Computed values

Al at the Σ17 (410)[001] symmetric tilt grain boundary in fcc Cu, substitutional at Cu site, 1.26 solute atoms/nm²
functional: DFT (r2SCAN)
minimum Al–Cu separation: 2.60 Å
Bader charge on the aluminum solute: 1.32 e
change in grain boundary normal expansion with respect to the clean boundary: 0.03 Å